DFT results

At the r2SCAN ΔSCF on r2SCAN+rVV10 geometries level, a surface Cu atom (bonded to 9 Cu, and to O of the adsorbate; 0.1 Å above the adsorbate-free surface's top heavy atom; one of 4 alike) beside intact adsorbed O3 on pristine Cu(111) (coverage 1.14 × 10¹⁴ cm⁻²) (remark: at best metastable, as a reacted form is lower) shows a Cu 2p3/2 core-electron binding energy (CEBE) from EF on a scale anchored to one measured line of 932.38 eV, a XPS chemical shift of Cu 2p3/2 from the substrate component of -0.42 eV, an initial-state part of BE(Cu 2p3/2) − BE(substrate Cu 2p3/2) of -0.40 eV and a Cu 2p3/2 final-state shift vs. the substrate line of -0.02 eV.